1. rhombohedral AgCu in R-3m, (11-20) slab, 6.9 Å thick film: r²SCAN density of states within about 0.2 eV of the Fermi level 0.318 states/eV per atom
2. Ag2Ga in P-62m, (10-10) surface, 13.6 Å film: GGA-PBE (remark: doubtful) density of states within about 0.2 eV of the Fermi level 0.349 states/eV per atom
3. Pt2SSe3 in Cm, (010) surface, 7.4 Å film: GGA-PBEsol density of states within about 0.2 eV of the Fermi level 0.605 states/eV per atom
4. hexagonal Co3Si in P63/mmc, (0001) slab, 7.8 Å thick film: r2SCAN+rVV10 density of states within about 0.2 eV of the Fermi level 1.217 states/eV per atom
5. CoNiGeSi3 in R3m: r2SCAN+SOC density of states within about 0.2 eV of the Fermi level 0.206 states/eV per atom
6. Nb2Mo3 in C2/m, (010) surface, 13.5 Å film: GGA-PBEsol density of states within about 0.2 eV of the Fermi level 0.746 states/eV per atom
7. Ta3Ge4Si2 in C222, (001) surface, 20.0 Å film: r²SCAN density of states within about 0.2 eV of the Fermi level 0.524 states/eV per atom
8. FeB-type lanthanum monosilicide, (010) slab, 7.9 Å thick film: r²SCAN density of states within about 0.2 eV of the Fermi level 0.609 states/eV per atom
9. L10 FeNi in P4/mmm, (110) surface, 3.5 Å film: PW91 density of states within about 0.2 eV of the Fermi level 0.980 states/eV per atom, spin polarisation near the Fermi level -63.14 %, largest spin moment on one atom 2.857 μB
10. bcc iron, (111) slab, 6.4 Å thick film: RPBE density of states within about 0.2 eV of the Fermi level 1.151 states/eV per atom, spin polarisation near the Fermi level 15.24 %, largest spin moment on one atom 2.788 μB
11. Ni2AuIn2 in P3m1: GGA-PBEsol density of states within about 0.2 eV of the Fermi level 0.521 states/eV per atom, shear modulus (Hill average) 43.60 GPa, Young's modulus (Hill average) 117.5 GPa, elastic constant C11 186.0 GPa, elastic constant C12 113.1 GPa, elastic constant C13 73.94 GPa
12. tetragonal NbAs2 (niobium diarsenide) in I4/mmm: r²SCAN density of states within about 0.2 eV of the Fermi level 0.437 states/eV per atom, mean Fermi velocity 8.516 10⁵ m/s
13. cubic Pt3Hg in Pm-3m, (111) slab, 11.6 Å thick film: LDA density of states within about 0.2 eV of the Fermi level 1.034 states/eV per atom
14. rock-salt SiC in Fm-3m, (001) surface, 12.2 Å film: r²SCAN density of states within about 0.2 eV of the Fermi level 0.212 states/eV per atom
15. monoclinic V2PAsS6 in Cm: LDA density of states within about 0.2 eV of the Fermi level 0.537 states/eV per atom, spin polarisation near the Fermi level 98.65 %, largest spin moment on one atom 2.114 μB
16. orthorhombic LaTiSi2 in Pmn21: GGA-PBEsol density of states within about 0.2 eV of the Fermi level 0.680 states/eV per atom
17. monoclinic TiSnS2Se2 in Pm: PBE+D3(BJ) density of states within about 0.2 eV of the Fermi level 0.261 states/eV per atom
18. MgCu2SnSe4 in C2/m, (100) surface, 12.6 Å film: PBE+D3(BJ) density of states within about 0.2 eV of the Fermi level 0.391 states/eV per atom
19. Cu3Al2, (001) film, about 8 Å thick ({210} on the underlying cubic axes), with Zn for the outermost Al: GGA-PBE density of states within about 0.2 eV of the Fermi level 0.364 states/eV per atom
20. hexagonal Pd3Zn in P63/mmc, (0001) slab, 9.0 Å thick film: LDA density of states within about 0.2 eV of the Fermi level 1.087 states/eV per atom
21. orthorhombic PtCuSn2 in Pnnm: GGA-PBEsol density of states within about 0.2 eV of the Fermi level 0.373 states/eV per atom
22. tetragonal YMnAl in P4/nmm, (100) slab, 4.2 Å thick film: r²SCAN (remark: doubtful) density of states within about 0.2 eV of the Fermi level 0.738 states/eV per atom
23. orthorhombic PtNiGeSi in Pmn21: GGA-PBEsol density of states within about 0.2 eV of the Fermi level 0.291 states/eV per atom
24. monoclinic RhCoPt2 in C2/m, (010) slab, 5.4 Å thick film: GGA-PBEsol density of states within about 0.2 eV of the Fermi level 1.685 states/eV per atom, spin polarisation near the Fermi level -21.80 %, largest spin moment on one atom 2.095 μB